DFT results

WF6 adsorbed on W(110), with half a layer of O in threefold hollows (2×1), coverage 0.88 per nm², intact | vdW-DF2 (remark: not checked against measurements) | adsorption energy (negative if bound): -0.12 eV
VOCl3(ads) on clean Cu(111), molecularly adsorbed at 1.14 per nm² | r2SCAN+rVV10 in VASP (remark: this method missed its lab check) | adsorption energy (negative if bound): -1.85 eV